SbTe2 (Cmce) by r²SCAN+rVV10 => real part of the relative permittivity at 633 nm -7.8, imaginary relative permittivity (2nk) at 633 nm 27